Calculated properties

| formula | symmetry | system | method | result |
|---|---|---|---|---|
| Cd₄HgTe₅(100) slab | I4̄m2 | 6.9 Å thick film | DFT (PBEsol) | CBM depth below vacuum 3.89 eV |
| Rb4ZnCdPbSn | Cm | - | DFT (PBEsol) | S-wave velocity of the polycrystalline material 1.211 km s⁻¹; Debye temperature from elastic wave velocities 118.0 K |
| CaMgAuAl(100) slab | C2/m | 10.3 Å thick film | DFT (r2SCAN) | average nearest-neighbor distance ⟨dNN⟩ 2.721 angstrom; film thickness (nucleus to nucleus) 8.892 angstrom; minimum atomic pair distance r_min 2.538 angstrom |
| Ba3Ga2 | - | (110) film, about 12 Å thick, with Eu for the outermost Ba | hybrid DFT (HSE06) | calculated bandgap 0.00 eV |